Calculated properties

Crystal, Space group, System, Method, Remark, Result
BaBi₂O₄, No. 12, at 300 K, r²SCAN+rVV10, -, frequency at which the normalised accumulated lattice thermal conductivity for 100 nm crystallites reaches 50% 54 1/cm; frequency at which the normalised accumulated lattice thermal conductivity for 100 nm crystallites reaches 90% 362 1/cm
Cu₂HgGeSeS₃, No. 8, electrons as charge carriers, HSE06+SOC, -, 900 K Seebeck coefficient when doped to 1e+18 carriers per cubic centimeter -389 μV/K; 900 K Seebeck coefficient when doped to 1e+19 carriers per cubic centimeter -208 μV/K; 900 K Seebeck coefficient when doped to 1e+20 carriers per cubic centimeter -99 μV/K
Ba₃In₂(PO₄)₄, No. 14, at 300 K, DFT (r2SCAN), -, cubic anharmonic force as a percentage of the harmonic force at classical thermal displacements 13; 100 × τ_4ph⁻¹/τ_total⁻¹ for heat-carrying modes 14; percentage of lattice thermal conductivity from wave-like tunnelling 26
BaMgGe, P4/nmm, -, HSE06+SOC, -, Seebeck coefficient α at room temperature without doping 14 μV/K; Seebeck coefficient α at 600 K without doping 25 μV/K; Seebeck coefficient α at 900 K without doping 31 μV/K
SrLa2PtO5, P4/mbm, -, DFT (r2SCAN), has imaginary modes; without LO-TO splitting, ω_max(Γ) 714 1/cm
Bi₂Sn₃Se₆, No. 166, -, r²SCAN+rVV10, without LO-TO splitting, ω_max(Γ) 175 1/cm
ScInS₂, No. 166, -, r²SCAN+SOC, "The undoped crystal's own electrons and holes change the coefficient by 10 μV/K or more up to 10¹⁸ per cm³ at 600 K and up to 10¹⁹ at 900 K, and the second set's often at heavier doping and lower temperature too. Those values hang on the gap, and on giving electrons and holes the same relaxation time. r2SCAN usually makes a gap too narrow. HSE06 gives these bands a gap of 0.82 eV", "S (undoped, τ ∝ 1/DOS, 300 K) 986 μV/K; S (undoped, τ ∝ 1/DOS, 600 K) 519 μV/K; S (undoped, τ ∝ 1/DOS, 900 K) 360 μV/K"
YSc(BO₃)₂, No. 148, -, DFT (r2SCAN), -, maximum phonon frequency 1380 1/cm; zone-center wavenumber ν_LO of the highest longitudinal mode 1380 1/cm; average phonon frequency 520 1/cm; equivalent Debye temperature for the first phonon frequency moment 997 K; widest gap in the phonon density of states 273 1/cm; energy of zero-point lattice vibrations 96.6 meV per atom
ordered Mg₀.₅Zn₀.₅S, No. 122, -, DFT (r2SCAN), -, phonon free energy F_ph(50 K) 43 meV per atom; phonon free energy F_ph(100 K) 40 meV per atom; phonon free energy F_ph(200 K) 26 meV per atom; phonon free energy F_ph(298 K) 2 meV per atom; phonon free energy F_ph(600 K) -111 meV per atom; phonon free energy F_ph(1000 K) -320 meV per atom
ordered Hg₀.₅Cd₀.₅S, No. 33, -, r²SCAN+rVV10 and r²SCAN, -, C44 12.4 GPa; C55 12.2 GPa; C66 13.6 GPa
YAsP₄, No. 11, -, DFT (r2SCAN), -, phonon free energy F_ph(50 K) 47 meV per atom; phonon free energy F_ph(100 K) 45 meV per atom; phonon free energy F_ph(200 K) 32 meV per atom; phonon free energy F_ph(298 K) 9 meV per atom; phonon free energy F_ph(600 K) -99 meV per atom; phonon free energy F_ph(1000 K) -300 meV per atom
Ag₂AlCr₂S₆, No. 12, at 300 K, DFT (r2SCAN), -, frequency at which the normalised accumulated lattice thermal conductivity for 100 nm crystallites reaches 50% 88 1/cm; frequency at which the normalised accumulated lattice thermal conductivity for 100 nm crystallites reaches 90% 178 1/cm
Y₂Ru₂O₇, No. 227, -, DFT (r2SCAN), -, directionally averaged linear thermal expansion coefficient α_L at 1000 K 9.3 ppm/K; directionally averaged linear thermal expansion coefficient α_L at 1300 K 9.4 ppm/K
LaNi₄Si, No. 65, -, DFT (r2SCAN), -, La RMS displacement per axis at 0 K 0.035 Å; Ni RMS displacement per axis at 0 K 0.043 Å; Si RMS displacement per axis at 0 K 0.048 Å
Mg2VF6, P42/mnm, at 600 K, r²SCAN+U, -, frequency below which phonons contribute 50% of κ_L 109 1/cm; frequency below which phonons contribute 90% of κ_L 264 1/cm
wolframite-type ScTaO₄, No. 13, at 600 K, DFT (r2SCAN), -, frequency below which phonons contribute 50% of κ_L 74 1/cm; frequency below which phonons contribute 90% of κ_L 305 1/cm